Computed values

Crystal	Symmetry	Method	Volume per atom [Å3/atom]
BiS	C2/m	r²SCAN+rVV10	27
Mn₃Ru	Fm-3m	DFT-r2SCAN	14